DFT results

Ca3CdF8 [Pm-3m] was studied in DFT (LDA), where its formation energy referenced to the Fm-3m phases of CaF2 and CdF2 equals -2.923 meV per atom.